DFT results

mBEEF gives PtLi2Rb2O4 in #12 (remark: doubtful: the cell isn't fully relaxed) a calculated band gap of 1.5 eV.
HSE predicts that Cu2MoZr3 in #123 has a calculated band gap of 0.0 eV.
GGA-PBEsol gives Al4PdNiRu4 in #38 (uniaxial strain ε = -1% along [001]) a calculated band gap of 0.0 eV.
HSE gives LaLuZrGa2 in I-4m2 a calculated band gap of 0.0 eV.
HSE03 predicts that Ga6CuLa in #123 has a calculated band gap of 0.0 eV.
LDA gives Hg3CdSe4 in #121 a calculated band gap of 0.0 eV.
HSE12 gives Mo4Ti2Nb3 in #164 a calculated band gap of 0.0 eV.
r²SCAN predicts that AlScN2 in #160 (at a pressure of 8 GPa) has a calculated band gap of 3.5 eV.
HSE predicts that Y2Cu2GeSn in #156 has a calculated band gap of 0.0 eV.
HSE gives Ni2PtAl3 in Cmmm (on the lattice of Ni2CuAl3) a calculated band gap of 0.0 eV.
CAM-B3LYP predicts that Pb2SrO2F2 in #12 has a calculated band gap of 6.2 eV.
r2SCAN50 predicts that PbGe2SeTe2 in P3m1 (remark: doubtful: the k-mesh, or the interpolation on it, may be too coarse) has a calculated band gap of 2.2 eV.